Within MACE-MPA-0 (machine-learned potential), FeCrAs (space group P4/nmm) is found to have a Hill-averaged shear modulus G_H of 51.49 GPa, a Hill-averaged Young's modulus of 138.1 GPa, an elastic constant C11 of 184.9 GPa, an elastic constant C12 of 116.4 GPa, an elastic constant C13 of 124.7 GPa and an elastic constant C33 of 200.7 GPa. Within PET-OMat-S (machine-learned potential), Si4GeC3 (space group P-43m) is found to have a Hill-averaged shear modulus G_H of 113.6 GPa, a Hill-averaged Young's modulus of 273.9 GPa, a mixing energy relative to SiGe and SiC in the F-43m structure of 379.3 meV atom⁻¹, a ν (Hill average) of 0.206, an empirically predicted hardness H_V of 17.15 GPa and a polycrystalline longitudinal sound velocity of 9.272 km/s.